Computed values

CdHgTe2 in R3m, (11-20) surface, 4.7 Å film by LDA => ionization potential 5.29 eV
monoclinic ordered Ga₀.₅Al₀.₅N in Cm, neutral aluminum self-interstitial (Alᵢ), 36-atom cell by PBEsol => net spin moment of the cell 1 μB, largest spin moment on one atom 0.052 μB
monoclinic BiSb₃SeTe₅ in Cm, neutral tellurium self-interstitial (Teᵢ), 30-atom cell, from the pure elements by r2SCAN+rVV10 (remark: doubtful: it includes the strain energy of another functional's geometry) => defect formation energy 2.35 eV
tetragonal Fe₂Co₃ in I4/mmm, (001) face, 21.3 Å film by PBE => surface energy 2.34 J/m²
tetragonal NiCuAl₂ in P4/mmm by r²SCAN => density of states within about 0.4 eV of the Fermi level 0.227 states/eV per atom
tetragonal BaCdPF in P4/nmm, (100) face, 6.4 Å film by PBEsol => electron affinity 3.01 eV
Bi7Si in Pm-3m by PBEsol => highest zone-centre vibration of the computed cell 89.94 cm⁻¹
monoclinic ordered Ge₀.₀₆₂₅Si₀.₉₃₇₅ in Cm, indium-for-silicon substitution (In(Si)) (site 3 of 15), 1 in 45 by r²SCAN => lattice constant a 17.77 Å, lattice constant b 3.853 Å, lattice constant c 12.79 Å, mean distance from the doped site to its 4 nearest neighbours 2.573 Å, change in volume per atom 1.247 %
Pb2Si2GeC3 in Fmm2 by PBE => calculated band gap 0.00 eV
fcc Pd by PBEsol => lattice constant a 3.872 Å [experiment: a = 3.89 Å (fcc, 298 K)]
trigonal ordered Si₀.₅Sn₀.₅ in P3m1, bismuth-for-tin substitution (Bi(Sn)) (site 1 of 3), 1 in 12 by r²SCAN (remark: doubtful: it includes the strain energy of another functional's geometry) => substitution energy 1.12 eV
ordered HfTe₁.₅S₁.₅, zirconium-for-hafnium substitution (Zr(Hf)) (10-fold site) in a sheet, under +1% of biaxial strain in its plane, 25% Zr by PBEsol => height between the outermost atoms 6.429 Å, mean distance from the doped site to its 2 nearest neighbours 2.592 Å, change in area per atom 0.000 %
rhombohedral Al₂S₃ in R3̄c, (0001) face, 8.2 Å film by r²SCAN (remark: doubtful: it includes the strain energy of another functional's geometry) => surface energy 0.14 J/m²
monoclinic AuCu₂Sn₃ in C2/m, (110) face, 4.1 Å film by PBEsol => mean distance to the nearest neighbour 2.563 Å, distance between the film's outermost nuclei 2.748 Å, shortest distance between two atoms 2.525 Å
HfSSe in P3m1, sheet, 2 layers by r2SCAN+rVV10 (remark: doubtful) => ionization potential 5.97 eV
tetragonal YGe₂NbO₈ in I4̄, neutral oxygen self-interstitial (Oᵢ), 24-atom cell by PBEsol => largest shift of a host atom 0.537 Å
Th2Al in I4/mcm, (101) surface, 9.0 Å film by r²SCAN => density of states within about 0.2 eV of the Fermi level 1.100 states/eV per atom
orthorhombic K₂AgBi in Cmcm by PET-OMat-S (machine-learned potential) => shear modulus (Hill average) 8.53 GPa, Young's modulus (Hill average) 21.48 GPa, Poisson's ratio (Hill average) 0.259, longitudinal speed of sound in a polycrystal 2.442 km/s, transverse speed of sound in a polycrystal 1.393 km/s, elastic Debye temperature 137.9 K
monoclinic Hf₂TiS₆ in C2/m, 2D form, 1 layer by r2SCAN+D3(BJ) => calculated smallest direct gap 0.905 eV
NaLiTiMoO6 in R3 by PBEsol => density 4.153 g/cm³, mean distance to the nearest neighbour 1.894 Å, lattice constant a 5.266 Å, lattice constant c 13.47 Å, mean distance from Li to its 6 nearest neighbours 2.184 Å, mean distance from Na to its 6 nearest neighbours 2.393 Å
trigonal Ga₃P₂Sb in P3m1 by vdW-DF-C09 => density of states within about 0.2 eV of the Fermi level 0.029 states/eV per atom
cubic Si₄GeC₃ in P4̄3m, aluminum-for-silicon substitution (Al(Si)), 12.5% Al by PBE (remark: doubtful: the average over energy may be far from the value at the Fermi level itself, and can even change the other way) => density of states within about 0.4 eV of the Fermi level 0.211 states/eV per atom
trigonal LiFeSSe in P3m1, (112̄0) face, 5.3 Å film by PET-OMat-S (machine-learned potential) => surface energy 0.08 J/m²
rhombohedral PtCuAl₄ in R3̄m by AM05 => density of states within about 0.4 eV of the Fermi level 0.349 states/eV per atom
rock salt YAs, phosphorus-for-arsenic substitution (P(As)), 1 in 16 by PBEsol => substitution energy -0.15 eV
monoclinic K₄Sn₃Si₉P₁₂ in Pm by PBE => mean distance from Sn to its 3 nearest neighbours 2.565 Å, mean distance from Si to its 3 nearest neighbours 2.354 Å
monoclinic ordered Bi₂S₁.₅Se₁.₅ in C2/m by PBE+D3(BJ) (remark: doubtful: the gap is so narrow that the bands may be inverted) => hole mass (harmonic mean over directions) 0.167 m_e
WSSe, neutral sulfur-on-tungsten antisite (S(W)) in a sheet, 36-atom cell by PBE (remark: doubtful) => work function 5.02 eV
Li2Au3Sn in C2/m, (010) surface, 4.2 Å film by PBE => work function 3.67 eV
spinel FeCr₂S₄, neutral vacancy on the chromium sublattice (V(Cr)), 28-atom cell by PBEsol => density of states within about 0.4 eV of the Fermi level 0.538 states/eV per atom, spin polarisation near the Fermi level 59.24 %, net spin moment of the cell 2.964 μB, largest spin moment on one atom 2.792 μB
Bi2Sb4Se6Te3 in C2/m by PBEsol+D3(BJ) => calculated smallest direct gap 0.264 eV
tetragonal TiNbRu₂ in P4/mmm by PBE => lowest optical phonon at the zone centre (negative if imaginary) 135.0 cm⁻¹